With r²SCAN molecular dynamics, we obtain for the recoil ejection of Cl from the surface of surface formed when 6.8 Cl atoms per nm² are added to clean Si(100) with p(2×2) dimer buckling (1.18 nm² slab at 0 K, outermost Cl with 1 bond to substrate Si, launched at 5.109 eV along the outward normal, single run) a restoring force on the chlorine atom at t = 10.13 fs of 2.74 eV/Å, a restoring force on the chlorine atom at t = 22.52 fs of 2.40 eV/Å, a restoring force on the chlorine atom at t = 38.03 fs of 1.89 eV/Å, a restoring force on the chlorine atom at t = 58.63 fs of 1.01 eV/Å and a restoring force on the chlorine atom at t = 82.47 fs of 0.36 eV/Å. With GGA-PBEsol, we obtain for lutetium- and niobium-codoped HfO₂, space group Pbcn (No. 60), cation-site fractions 12.5% Lu and 12.5% Nb (stress-free, Hf₂₄Lu₄Nb₄O₆₄ SQS supercell, one configuration) (remark: not checked against measurements) a smallest pseudocubic lattice constant of 4.912 Å, a bpc (apc ≤ bpc ≤ cpc) of 5.205 Å and a largest pseudocubic lattice parameter of 5.726 Å. With a collision-limit estimate on CCSD(T)//PBE0-D3(BJ), we obtain for the gas-phase reaction Ga(OH) → Ga + OH (remark: not checked against measurements) a log10 k∞ (s⁻¹), upper bound, 200 °C of -34.6, a log10 k∞ (s⁻¹), upper bound, 300 °C of -25.9 and a log10 k∞ (s⁻¹), upper bound, 400 °C of -19.7. Calculations on the Wᵢ defect in m-hafnium oxide (charge +3, spin 1/2, about C1 symmetry, nucleus: O with 1 W at 2.05 Å and 3 Hf at 2.17 to 2.19 Å, 2.05 Å from the atom with the most spin) with DD-PBE0 on HSE06 geometries (remark: the sign means little, as η is near 1) yield an electric quadrupole interaction constant eQV_zz/h of O-17 of 3.03 MHz.